First-principles data

1. adsorbate-free α-Al2O3(0001), band of the rock of CH3 bonded to Si (the highest in wavenumber of 4 such; 3 modes per cell) at the reacting site after the step SiMe3Cl → SiMe3* + Cl*, cell area 1.4 nm²: rev-vdW-DF2 (remark: such values missed their lab check in r2SCAN+rVV10; other bonds also changed, which the equation doesn't show; the product may have lower forms) intensity-weighted mean harmonic frequency 841 cm-1
2. hydroxylated monoclinic HfO2(-111) with terminal and bridging OH densities of 2.3 and 2.3 nm⁻² respectively, band of the O-H stretch of OH bonded to Hf and Ru (one mode per cell) at the reacting site after the step O-H* + Ru(EtCp)(dmpd) → O-Ru(EtCp)* + Hdmpd (dmpd = 2,4-dimethylpentadienyl), cell area 1.3 nm²: r²SCAN+rVV10 (remark: such values missed their lab check in r2SCAN+rVV10; the product may have lower forms) harm. freq. 3830 cm-1, Morse estimate of the anharmonic vibrational wave number 3640 cm-1, harmonic wavenumber after deuteration (H → D) 2788 cm-1
3. (101) surface of α-cristobalite SiO2 with 4.9 Q³ silanols/nm², band of the O-H stretch of OH bonded to Si (the lower in wavenumber of 2 such; one mode per cell) at the reacting site after the step O-SiMe3* + Al2Me6 → O-Al2Me5* + SiMe4 (earlier: SiMe3(NMe2) binds at O-H and loses NMe2 as HNMe2), cell area 1.6 nm²: rev-vdW-DF2 (remark: such values missed their lab check in r2SCAN+rVV10; the product may have lower forms) harm. freq. 3662 cm-1
4. amorphous InGaZnO4 with a surface OH density of 6.9 nm⁻², band of the bend of OH bonded to Ga (the lower in wavenumber of 2 such; one mode per cell) at the reacting site before the step O-ZrCl3* + H2O → O-ZrCl2(OH)* + HCl (earlier: ZrCl4 binds at O-H and loses Cl as HCl), cell area 1.2 nm²: rev-vdW-DF2 (remark: such values missed their lab check in r2SCAN+rVV10; one small patch, and a learned potential made the glass; other bonds also changed, which the equation doesn't show) harm. freq. 842 cm-1
5. monoclinic ZrO2 (space group P21/c), Si atom occupying a Zr lattice site complexed with a Mg atom occupying a Zr lattice site, charge -2, C1 symmetry, local vibrational mode: the 2nd highest of 3, mainly a stretch of O-Si: r²SCAN (remark: its lab check passed, but had no case like this; the structure may be metastable in r2SCAN) harm. freq. 903 cm-1, ω_harm (defect ²⁸Si → ³⁰Si) 895 cm-1, harmonic LVM frequency with one ¹⁶O located 1.64 Å from the defect Si replaced by ¹⁸O 872 cm-1
6. HfSiO4 (space group I41/amd), Si-site vacancy complexed with a P atom occupying a Si lattice site, charge 0, C1 symmetry, local vibrational mode: the highest of 2, mainly a stretch of O-O: r²SCAN (remark: its lab check passed, but had no case like this; may lie within the host's longitudinal optical band) harm. freq. 1158 cm-1
7. zinc-blende ZnS (space group F-43m), S on Zn's site, charge +2, Cs symmetry, further mode above the host's phonon bands: the 4th highest of 7 calculated, largest on an S with 4 Zn as neighbours: r²SCAN (remark: the structure may be metastable in r2SCAN; the ground state's spin is unsure; the defect has a further local mode, which wasn't calculated) harm. freq. 378 cm-1
8. bare Ru(0001), band of the rock of CH3 bonded to N (the highest in wavenumber of 3 such; one mode per cell) at the reacting site before the step SiMe3* → SiMe2* + Me* (earlier: SiMe3(NMe2) dissociates at its bond to NMe2), 1.0 nm² cell: rev-vdW-DF2 (remark: such values missed their lab check in r2SCAN+rVV10) harm. freq. 1167 cm-1
9. uncovered (110) face of molybdenum, band of the C-C stretch of CH3 bonded to C (mixed with the rock of CH3 bonded to C; symmetric N-C stretch of CH bonded to two C and N; the highest in wavenumber of 3 such; one mode per cell) at the reacting site after the step SiH3(NiPr2) → SiH3* + NiPr2*, cell area 1.1 nm²: GGA-PBEsol (remark: such values missed their lab check in r2SCAN+rVV10; the product may have lower forms) harm. freq. 909 cm-1
10. otherwise hydrogen-terminated Ge(110) surface, band of the rock of BH2 bonded to Ge (one mode per cell) at the reacting site after the step BH3(g) → BH2* + H* (at two bonded surface atoms (bare Ge and bare Ge)), cell area 1.4 nm²: r²SCAN+rVV10 (remark: the product may have lower forms) harm. freq. 623 cm-1, harmonic wavenumber after deuteration (H → D) 480 cm-1
11. wurtzite AlN (space group P63mc), native N interstitial complexed with a B atom occupying an Al lattice site, charge +2, Cs symmetry, local vibrational mode: the 3rd highest of 5: PBEsol at r²SCAN's lattice harm. freq. 969 cm-1
12. clean silicon (111)-2×2 with adatoms, band of the rock of AsH2 bonded to Si (one mode per cell) at the reacting site after the step AsH3(g) → AsH2* + H* (at an adatom and the nearest rest atom (bare Si and bare Si)), cell area 1.5 nm²: rev-vdW-DF2 (remark: the product may have lower forms) harm. freq. 577 cm-1